| Formula | Symmetry | Theory | Reflectivity at 450 nm [%] | Reflectivity at 550 nm [%] | Reflectivity at 633 nm [%] | Reflectivity at 650 nm [%] |
|---|---|---|---|---|---|---|
| AgGa<sub>2</sub>Sr<sub>3</sub> | Cmmm, #65 | DFT-r2SCAN | 51 | 56 | 63 | 64 |